Formula & Theory & Binding of CO [kJ/mol] & Binding of N2 [kJ/mol] & Binding of CO2 [kJ/mol] & Largest sphere that passes [Å] \\
\hline
Cu at the Al site of silica chabazite containing 3 Ge & the DFT code (rVV10) & 135 & 60.3 & 41.6 & 3.1 \\